[DFT-PBEsol] Ti5IrGa2 (space group I4/mmm), (100) surface, 4.5 Å film: D(E) averaged from about 0.2 eV below to about 0.2 eV above EF = 1.490 states/eV per atom
[DFT-PBEsol] TaTcIrAl (space group F-43m): bulk elastic modulus = 266 GPa
[SOGGA] TiIr4Zn2Ga (space group P4/mmm), Nb substituting for Ti, 1 in 4: ΔE_sub = 0.90 eV
[hybrid DFT (HSE06)] Ti3GeN2 (space group P63/mmc), neutral Ti vacancy (6-fold site), 48-atom cell, from the pure elements (remark: doubtful: it includes the strain energy of another functional's geometry): formation energy E_f = 3.54 eV